Calculated properties

When MgNbCo2 (Fm-3m) is calculated with r2SCAN meta-GGA, the average DOS within approximately ±0.2 eV of the Fermi level is 0.403 states/eV per atom, the mean Fermi velocity ⟨vF⟩ is 3.865 10⁵ m/s, the spin polarisation in the vicinity of the Fermi level is 78.67 % and the maximum site-projected spin moment is 0.899 Bohr magnetons.
When TaRu3Co2Al4 (#38) is calculated with GGA-PBEsol, the average DOS within approximately ±0.2 eV of the Fermi level is 0.378 states/eV per atom, the GH is 117.6 GPa, the Young's modulus E in the Hill approximation is 298.7 GPa, the isotropic Poisson ratio (VRH) is 0.271, the polycrystalline P-wave velocity is 6.432 km s⁻¹ and the isotropic aggregate VS is 3.608 km s⁻¹.
We ran GGA-PBEsol on Ru2Co2CuAl5 (#123) (remark: doubtful) and found that its average DOS within approximately ±0.2 eV of the Fermi level is 0.401 states/eV per atom.
We ran r2SCAN+SOC on Hf2TiNbN4 (I-4m2) and found that its average DOS within approximately ±0.2 eV of the Fermi level is 0.414 states/eV per atom.
We ran HSEsol on the (110) facet of Ti3W2Zn (#123) (6.7 Å film) and found that its average DOS within approximately ±0.2 eV of the Fermi level is 0.808 states/eV per atom.
We ran r2SCAN meta-GGA on the (001) facet of Ta2Ru (#139) (9.7 Å film) and found that its average DOS within approximately ±0.2 eV of the Fermi level is 1.303 states/eV per atom.
When a (11-20)-oriented film of Mg2LaZn2Sn2 (about 9 Å thick (on the ordered crystal's own axes), with Cd for the outermost Mg) is calculated with GGA-PBEsol (remark: doubtful: the cells may differ in a second way, such as a distortion that only some of them made, so their differences needn't come from the stated change), the average DOS within approximately ±0.2 eV of the Fermi level is 0.360 states/eV per atom.
We ran optB88-vdW on the (001) facet of Sc2SbSe (#62) (20.2 Å film) and found that its average DOS within approximately ±0.2 eV of the Fermi level is 0.753 states/eV per atom.
When the (001) facet of ZrVGe (#139) (14.4 Å film) is calculated with vdW-DF-C09, the average DOS within approximately ±0.2 eV of the Fermi level is 0.664 states/eV per atom.
When a (100)-oriented film of Zr2Sn (about 8 Å thick, with Al for the outermost Sn) is calculated with r2SCAN meta-GGA, the average DOS within approximately ±0.2 eV of the Fermi level is 1.262 states/eV per atom.
We ran BEEF-vdW on the (110) facet of ZrRuFeSn (#216) (4.4 Å film) and found that its average DOS within approximately ±0.2 eV of the Fermi level is 1.048 states/eV per atom, its spin polarisation in the vicinity of the Fermi level is -67.02 % and its maximum site-projected spin moment is 1.908 Bohr magnetons.
When Y3Al (#221) is calculated with HSE06 hybrid DFT, the average DOS within approximately ±0.2 eV of the Fermi level is 0.988 states/eV per atom and the mean Fermi velocity ⟨vF⟩ is 3.803 10⁵ m/s.
We ran HISS on Pd2Te3 (#167) and found that its average DOS within approximately ±0.2 eV of the Fermi level is 0.401 states/eV per atom.
We ran r2SCAN+SOC on the (100) surface of Ru2Rh3Pt4 (C2/m) (10.9 Å film) and found that its average DOS within approximately ±0.2 eV of the Fermi level is 1.395 states/eV per atom.
When MgScIrNi (#216) is calculated with r2SCAN meta-GGA, the average DOS within approximately ±0.2 eV of the Fermi level is 0.358 states/eV per atom and the mean Fermi velocity ⟨vF⟩ is 4.302 10⁵ m/s.
We ran r2SCAN meta-GGA on Ca2IrZn6 (#164) (remark: doubtful) and found that its average DOS within approximately ±0.2 eV of the Fermi level is 0.314 states/eV per atom.
When the (100) surface of Mg7Zn2Al2 (C2/m) (10.6 Å film) is calculated with GGA-PBEsol, the average DOS within approximately ±0.2 eV of the Fermi level is 0.436 states/eV per atom.
We ran DFT-LDA on ScTiO (#129) and found that its average DOS within approximately ±0.2 eV of the Fermi level is 0.777 states/eV per atom.
When the (10-10) facet of Ti3TaSn2 (#164) (8.1 Å film) is calculated with r2SCAN meta-GGA, the average DOS within approximately ±0.2 eV of the Fermi level is 1.054 states/eV per atom.
When NbNi4 (#74) is calculated with HSE12, the average DOS within approximately ±0.2 eV of the Fermi level is 0.133 states/eV per atom.
When a (0001)-oriented film of FeCo4 (about 8 Å thick ({111} on the underlying cubic axes), with Mn for the outermost Co) is calculated with rev-vdW-DF2+SOC, the average DOS within approximately ±0.2 eV of the Fermi level is 0.917 states/eV per atom, the maximum site-projected spin moment is 3.738 Bohr magnetons and the maximum on-site orbital magnetic moment (absolute value) is 0.066 Bohr magnetons.
We ran r2SCAN meta-GGA on the (110) facet of Pd5Ge (#12) (4.4 Å film) and found that its average DOS within approximately ±0.2 eV of the Fermi level is 0.745 states/eV per atom.
When the (010) surface of ScTiGe4 (Amm2) (9.3 Å film) is calculated with GGA-PBEsol, the average DOS within approximately ±0.2 eV of the Fermi level is 0.663 states/eV per atom.
When a (110)-oriented film of Co3Pt2Al (about 8 Å thick ({110} on the underlying tetragonal axes), with Cu for the outermost Al) is calculated with GGA-PBEsol, the average DOS within approximately ±0.2 eV of the Fermi level is 1.395 states/eV per atom, the spin polarisation in the vicinity of the Fermi level is -61.61 % and the maximum site-projected spin moment is 2.007 Bohr magnetons.